We ran HSE03 on ZnSO4 (F-43m, no. 216) and found that its calculated band gap is 6.21 eV. When Li4CuAsF3 (P6/mmm, no. 191) is calculated with TPSS, the calculated band gap is 0.00 eV.